Simulation summary

HSE06 predicts that manganese substituting for gallium in Ga1 N1 (charge +1, spin 3/2, about Cs symmetry, nucleus: Ga with 4 N at 1.93 to 2.01 Å, 3.21 Å from the atom with the most spin) has an e²qQ/h for ⁶⁹Ga of 19.0 MHz, a η_Q of 0.31, an atomic spin population (Voronoi partitioning) of 0.007 electrons, a local s-channel spin population (PAW-sphere projection) of 0.003 electrons and an integrated p spin density inside the atomic PAW sphere of 0.005 electrons.

r²SCAN on HSE06 geometries predicts that iron substituting for gallium in β-Ga₂O₃ (charge -1, spin 2, on the Ga site with 6 O at a mean 2.00 Å, about Cs symmetry, nucleus: Ga with 4 O at 1.80 to 1.88 Å, 3.28 Å from the atom with the most spin, mean of 2 alike) has an e²qQ/h for ⁶⁹Ga of -20.6 MHz and an atomic spin population (Voronoi partitioning) of 0.003 electrons.